| crystal | space group | theory | site magnetic moment (max.) [μB] | energy change from FM to the most stable non-FM ordering [meV per magnetic atom] |
|---|---|---|---|---|
| La6CoSi3 | C2/m | r²SCAN | 1.34 | -8 |